Computed values

cubic Ca₅Pd₆Ge₆ (Im3̄m) was studied in r²SCAN, where its net spin moment equals 0.00 μB/atom.
triclinic Nb₂SiTe₄ (P1̄) was studied in r2SCAN+D4, where its shear modulus G equals 26 GPa and its Young's modulus equals 63 GPa.